a-InZnO (In:Zn = 1:3), O atom (neighbours Zn at 1.91 Å (which has 4 O), Zn at 2.06 Å (5 O), Zn at 2.08 Å (4 O), In at 2.15 Å (5 O)), quenched sample no. 1, free of defects by DFT-r2SCAN (remark: not checked against measurements; a learned potential made the glass) => initial-state O 1s core-level binding energy shift relative to the O average in the defect-free film -0.28 eV
Si-I, O_i-C_i pair, charge +1, spin 1/2, about Cs symmetry, nucleus: Si with 4 Si at 2.33 to 2.36 Å, 5.15 Å from the atom with the most spin, mean of 2 alike by DFT-HSE06 (remark: sensitive to the k-mesh; the isotropic part lacks core polarization) => eigenvalue of A(²⁹Si) closest to zero -10.2 MHz, ²⁹Si hyperfine parameter A2 (principal values ordered by magnitude) -10.5 MHz, silicon-29 hyperfine interaction along the principal axis of strongest coupling -16.3 MHz
monoclinic (P21/c) Hf0.5Zr0.5O2 with La on 6.25% of the cation sites, Si on 3.12% of the cation sites and compensating vacancies on 1.56% of the O sites, stress-free, one quasi-random Zr15Hf14La2SiO63 cell by HSE06 on r2SCAN+rVV10 geometries (remark: not checked against measurements) => energy difference from the polar Pca2_1 phase, E − E(Pca2_1) -44.6 meV per formula unit
gaseous HfCl3(OMe), name: trichloro(methoxo)hafnium by CCSD(T)//ωB97X-D3(BJ) (remark: not checked against measurements) => vertical ionization energy 11.49 eV, adiabatic ionization energy 10.81 eV, adiabatic electron affinity (EA_a) 0.60 eV, vertical detachment energy (VDE) of the anion 2.03 eV
aqueous conversion of [MoO2(C6H5O2)(OH)(H2O)] (distorted octahedral, singlet, ligand bound by 1 phenolic O and 1 phenolic OH, protonated at coordinated phenolic O) to [MoO2(C6H5O2)(OH)(H2O)2] (octahedral, singlet, ligand bound by 1 phenolic O, protonated at phenolic O), balanced by liquid water; ligand, in any protonation state: catecholate by LC-ωPBE-D3(BJ)/SMD//B3LYP-D4 with no outer waters (remark: not checked against measurements) => standard Gibbs energy change (ΔG°, 25 °C) 22.5 kJ/mol
amorphous phase of In-Ga-Zn-O with 3:1:2 cation stoichiometry, In atom (bonded to 5 O; 3.78 Å from the defect) at an O vacancy (charge 0; the missing O was bonded to 1 In and 3 Zn; nearest metals In at 1.7 Å, Zn at 2.0 Å, Zn at 2.3 Å, Zn at 2.5 Å and Zn at 3.4 Å) by DFT-r2SCAN (remark: not checked against measurements; a learned potential made the glass; it may ionize in a larger cell; with the core hole its sign may differ) => initial-state In 1s core-level binding energy shift relative to the In average in the defect-free film 0.33 eV, In 1s binding energy shift without final-state effects, relative to the same atom in the absence of the defect 0.14 eV
methylated amorphous SiO2 (a model of SiOCH), with 2.8 Si-CH3 and 1.4 OH per nm², reaction O-H* + SiH2(NEt2)2 → O-SiH(NEt2)2* + H2 (SiH2(NEt2)2 = bis(diethylamino)silane), 1.45 nm² cell, gas at 10 Pa by transition-state theory on HSE06-D3(BJ)//r2SCAN+rVV10 (remark: r2SCAN+rVV10 missed its lab check on sticking probabilities; one patch of a glass that a learned potential made; the slab may have a lower form; with estimated vibrations) => log₁₀ of the net reaction rate per surface site (s⁻¹) at 150 °C, side reactions ignored -9.5, log₁₀ of the net reaction rate per surface site (s⁻¹) at 250 °C, side reactions ignored -8.3, log₁₀ of the net reaction rate per surface site (s⁻¹) at 350 °C, side reactions ignored -7.6, log₁₀ of the net reaction rate per surface site (s⁻¹) at 450 °C, side reactions ignored -7.0
the gas-phase dissociative ionization e⁻ + Si(SiH3)F → SiF + SiH3⁺ + 2 e⁻ by PBE0-D3(BJ)//ωB97X-D3(BJ) (remark: not checked against measurements) => thermochemical threshold at 0 K 10.57 eV
polar orthorhombic (space group No. 29) HfO2 co-substituted with La (3.12% of cation sites) and Al (3.12% of cation sites) plus compensating O-site vacancies (1.56% of O sites), fully relaxed, one Hf30LaAlO63 SQS, uniform switching through the tetragonal P4_2/nmc structure by r2SCAN+rVV10 (remark: this method missed its lab check; the tetragonal structure is distorted; real films switch at far lower fields) => ideal coercive field from the steepest point of the switching energy profile, forward 15.1 MV/cm, intrinsic coercive field from the maximum slope of the switching path, backward 10.0 MV/cm
near-interfacial V_O in an amorphous Al2O3/SiO2 bilayer, both layers amorphous, at a depth of 5.4 Å in amorphous Al2O3 from interface 2, 2-fold coordinated by Al by DFT-r2SCAN (remark: one site in one model; a metastable level in HSE06; the glass itself may hold the carrier; a nearby site is lower; a lower state of another sort isn't counted; includes a wider rearrangement of the stack; not converged with the cell's size; a lower structure may be missing; the same calculation in HSE06 missed its lab check) => trap energy ET − EV for the +2/+1 transition, with respect to the a-Al2O3 valence band 4.08 eV
amorphous form of Ga2O3, O atom (bonded to 2 Ga at 1.76 to 1.80 Å), quenched sample no. 3, free of defects by HSE06 on r2SCAN geometries (remark: such values missed their lab check; a learned potential made the glass) => ¹⁷O quadrupolar coupling constant C_Q -5.90 MHz
Nb(110) with 4.9 Cl per nm² on its terrace, etch step *NbCl4 + *Cl → NbCl5(g) (the Nb is an adatom, and takes Cl from the terrace), 1.23 nm² cell by RPBE//r2SCAN+rVV10 (remark: not checked against measurements; its electronic state is in doubt) => ΔE_rxn with the product adsorbed in its lowest-energy form found 0.15 eV, energy to desorb the gaseous product from its lowest-energy adsorbed form found 2.73 eV